Within r2SCAN, Mg4Pd2Au3 (C2/m, No. 12) (remark: metallic, and in good metals electrons carry most of the heat) is found to have a B/G of 2.72, a vl of 3.97 km/s, a vt of 1.97 km/s, a vm of 2.22 km/s, a characteristic Debye temperature Θ of 258 K and a minimum lattice thermal conductivity κ_min of 0.68 W m-1 K-1.